First-principles data

When a neutral Ru vacancy (site 4 of 4) in Ru6CoCuAl8 (P4/mmm) (32-atom cell) is calculated with HSE12 (remark: doubtful), the density of states within about 0.4 eV of the Fermi energy is 0.255 states/eV per atom.

We ran PBEsol on AuGaZr (P6<sub>3</sub>mc) and found that its enthalpy of formation is -0.68 eV/atom.

When a neutral C interstitial in InTi<sub>2</sub> (P6<sub>3</sub>/mmc) (36-atom cell) is calculated with r²SCAN (remark: doubtful: the cell, or its vacuum, may be too small for this result), the maximum host-atom displacement Δr<sub>max</sub> is 1.307 Å.

We ran MACE-MPA-0 (machine-learned potential) on Au on the Pd site in PdRh<sub>2</sub> (P-3m1) (1 in 9) and found that its ΔE<sub>sub</sub> is 0.20 eV.

When a neutral H interstitial in K<sub>2</sub>MnSe<sub>2</sub> (Ibam) (30-atom cell) is calculated with r²SCAN (remark: not the ground state), the total spin moment per cell is 29 μB and the largest single-site spin moment (m<sub>max</sub>) is 4.420 μB.

When Sn on the Co site in AuCoNNi<sub>2</sub> (P4/mmm) (1 in 6) is calculated with r²SCAN, the unit-cell parameter a is 3.830 Å, the lattice constant c is 3.902 Å, the average distance from the dopant site to its 2 nearest neighbors is 2.263 Å and the lattice volume change on a per-atom basis is 2.808 %.

When the neutral Y self-interstitial in AlY<sub>2</sub>Zn (Amm2) (24-atom cell) is calculated with LDA, the density of states within about 0.4 eV of the Fermi energy is 0.923 states/eV per atom.

We ran r²SCAN on Pd substituting for Rh in RhPtCu6 (P4/mmm) (1 in 4) and found that its ΔE<sub>sub</sub> is -0.56 eV.

When Hf3O (P6322) is calculated with r²SCAN, the enthalpy of formation is -1.51 eV/atom.

We ran LDA on FeMg<sub>4</sub>Pd<sub>4</sub>Pt<sub>5</sub> (Cc) (far pair) and found that its density of states within about 0.4 eV of the Fermi energy is 0.622 states/eV per atom, its spin polarisation in the vicinity of the Fermi level is -25.28 %, its total spin moment per cell is 7.011 μB and its largest single-site spin moment (m<sub>max</sub>) is 2.947 μB.

We ran PBEsol on YNi3Al2 (Cmmm) and found that its calculated E<sub>g</sub> is 0.00 eV.

When the (110) surface of TaCu2Zn3 (P4/mmm) (6.0 Å film) is calculated with HSE06, the density of states within about 0.2 eV of the Fermi energy is 0.493 states/eV per atom.

We ran SevenNet-0 (machine-learned potential) on a (0 0 1) slab of calcium metagermanate (C2/c) (8.0 Å film) and found that its surface formation energy is 0.95 J m-2.

We ran PET-OMat-S (machine-learned potential) on Al<sub>2</sub>CuNi (Fm-3m) and found that its Voigt–Reuss–Hill shear modulus is 56.26 GPa, its Hill-averaged Young's modulus is 148.9 GPa, its C11 is 170.3 GPa, its C12 is 125.3 GPa, its C44 is 102.0 GPa and its Poisson's ratio from the Hill-averaged bulk and shear moduli is 0.323.

When the (100) surface of Co8Pt3 (C2/m) (3.9 Å film) is calculated with PBEsol, the work function is 4.84 eV.

We ran PET-OMat-S (machine-learned potential) on Li on the Ru site in ruthenium diboride (Pmmn) (1 in 8) and found that its ΔE<sub>sub</sub> is 2.32 eV.